Calculated properties

[PBEsol] rock-salt TiN (Fm-3m), (001) surface, 18.9 Å film: mean distance to the nearest neighbour = 2.064 Å, distance between the film's outermost nuclei = 16.91 Å, shortest distance between two atoms = 1.966 Å
[PBE] TiNbO4 (Cmmm, orthorhombic), (100)-oriented surface, 6.7 Å film: mean distance to the nearest neighbour = 1.911 Å, distance between the film's outermost nuclei = 6.264 Å, shortest distance between two atoms = 1.823 Å